DFT results

triclinic C₄H₁₀N₁₆O₈ (P1̄) by r²SCAN+rVV10 shifted to the HSE06 gap => direct optical absorption onset E_onset at 1 μm⁻¹ 3.31 eV, theoretical blueshift of the absorption onset from the bandgap 0.09 eV, direct optical absorption onset E_onset at 10 μm⁻¹ 4.47 eV, coefficient of direct absorption for 589 nm light 0.00 per μm, η_max of an ideal 0.5 μm thick solar cell (direct transitions only) 1.3 %
Rb3Ce2YTe6 (C2/m) by HSE06 => theoretical Eg^dir 2.65 eV
Rb2PtI4Br2 (I4/mmm) by HSE06 => theoretical Eg^dir 1.15 eV, theoretical energy gap including spin-orbit interaction 0.97 eV, theoretical SOC-corrected minimum direct gap 1.19 eV
tetragonal La₅IrS₄ (I4/mmm) by r²SCAN+rVV10 => volume-specific absorption cross-section σ_abs/V of a small sphere in H₂O (400–700 nm) 21 μm²/μm³, volume-specific absorption cross-section σ_abs/V of a small sphere in H₂O (700–1350 nm) 16 μm²/μm³
tetragonal Zn₂Ga₂Sn (I4/mmm) by r2SCAN => volume-specific absorption cross-section σ_abs/V of a small sphere in H₂O (400–700 nm) 4.8 μm²/μm³, volume-specific absorption cross-section σ_abs/V of a small sphere in H₂O (700–1350 nm) 1.8 μm²/μm³
orthorhombic Mg₂Ga₆Al (Amm2) by r2SCAN => lightness (L*) 96, a* coordinate in CIELAB color space 0.00, b* (CIELAB color) 0.00, CIELAB chroma C* 0.00
CH8BeF4LiNO (P21/c) by r²SCAN + SOC => SOC-corrected r2SCAN band gap 6.71 eV
cubic Tl₄HgPu₃O₁₂ (Im3̄m) by r2SCAN => ΔHf -1.88 eV per atom
tetragonal CaCoF₄ (I4/mcm) by r²SCAN+U => E(VB) − E(VB−1) in the spin channel of the valence-band maximum 0.13 eV
cubic ScHfIrPt (F4̄3m) by r2SCAN => reflectance dip wavelength 480 nm, reflectivity at the dip wavelength 22 %
Ca3InGa2 (P4/mmm) by r2SCAN => atomic volume 25.6 Å³ per atom
tetragonal Hf₂FePtSb₂ (I4̄2d) by r2SCAN => energy separation between the two highest valence bands 0.00 eV